We ran PBEsol+SOC on monoclinic MnIr3 in P2/m and found that its net moment is 0.00 μB/atom.